ordered ScTe0.5S0.5 (R3m, No. 160) was studied in r2SCAN, where its solar-weighted absorptance of an optically thick sample equals 53 %, its daylight transmission at 10 nm thickness equals 44 %, its bandwidth of hyperbolic dispersion equals 0.00 eV and its avg. Im ε_inter for λ from 800 to 2500 nm equals 32.
Within r2SCAN, Y6Ir5Ag (Immm, No. 71) is found to have a free-carrier plasma frequency of 4.17 eV, a square root of the mean-square Fermi velocity of 5.73 ×10⁵ m/s, a ρ0 × λ of 17.1 ×10⁻¹⁶ Ω m², a smallest principal plasma frequency of 3.37 eV, a maximum plasma energy ħω_p of 4.65 eV and a ρλ product along the best axis of 14.2 ×10⁻¹⁶ Ω m².